First-principles data

Calculations on ordered Mg0.5Zn0.5Hf0.5Zr0.5 in P4mm, #99 with DFT-PBEsol yield a C33 of 116.7 GPa, a C44 of 63.86 GPa, a direction-averaged ωp of 3.847 eV, an ab-plane unscreened plasma frequency of 4.311 eV, an ωp ∥ c of 2.688 eV and a ⟨ρλ⟩ (orientational average) of 13.25 10⁻¹⁶ Ω m².
Calculations on MgHfZn in P4/nmm, #129 with DFT-PBEsol yield a C33 of 88.49 GPa, a C44 of 70.22 GPa, a direction-averaged ωp of 4.493 eV, an ab-plane unscreened plasma frequency of 4.883 eV, an ωp ∥ c of 3.587 eV and a ⟨ρλ⟩ (orientational average) of 13.24 10⁻¹⁶ Ω m².
Calculations on BaSrPH in P63mc, #186 with DFT-PBEsol yield a C33 of 48.69 GPa, a C44 of 19.88 GPa, a Poisson's ratio (Voigt–Reuss–Hill average) of 0.296, a longitudinal wave speed cL in a polycrystal of 3.766 km s⁻¹, a polycrystalline shear wave velocity of 2.026 km s⁻¹ and an elastic Debye temperature θD of 222.9 K.
With DFT-PBEsol, we obtain for Ca2IrPt3 in R-3m a C33 of 292.9 GPa, a C44 of 72.10 GPa, a Poisson's ratio (Voigt–Reuss–Hill average) of 0.292, a longitudinal wave speed cL in a polycrystal of 4.493 km s⁻¹, a polycrystalline shear wave velocity of 2.435 km s⁻¹ and an elastic Debye temperature θD of 308.4 K.
Calculations on MnAuNi in I4mm, #107 with DFT-PBEsol (remark: not the ground state) yield a C33 of 194.9 GPa, a C44 of 97.44 GPa and a largest local magnetic moment (spin contribution) of 3.398 Bohr magnetons.
Calculations on CuZr2As3 in P-4m2, #115 with N12 yield a C33 of 200.8 GPa, a C44 of 36.02 GPa, a Poisson's ratio (Voigt–Reuss–Hill average) of 0.306, a longitudinal wave speed cL in a polycrystal of 5.186 km s⁻¹, a polycrystalline shear wave velocity of 2.744 km s⁻¹ and an elastic Debye temperature θD of 351.8 K.
With DFT-PBEsol, we obtain for VNi2Al3 in P4/mmm, #123 a C33 of 191.5 GPa, a C44 of 134.4 GPa, a direction-averaged ωp of 4.200 eV, an ab-plane unscreened plasma frequency of 4.089 eV, an ωp ∥ c of 4.415 eV and a ⟨ρλ⟩ (orientational average) of 13.04 10⁻¹⁶ Ω m².
Calculations on Sn5Si2C in P3m1 with DFT-HSE06 yield a C33 of 145.1 GPa, a C44 of 30.32 GPa, a Poisson's ratio (Voigt–Reuss–Hill average) of 0.272, a longitudinal wave speed cL in a polycrystal of 4.444 km s⁻¹, a polycrystalline shear wave velocity of 2.487 km s⁻¹ and an elastic Debye temperature θD of 278.3 K.